With ωB97M-V//ωB97X-D3(BJ), we obtain for the gas-phase dissociation RuCp(SiH3)(CO)⁻ (rearranged) → Ru(SiH3)(CO)⁻ + Cp (remark: not checked against measurements; a ground state's spin is unsure) a ΔE of dissociation at 0 K of 4.41 eV.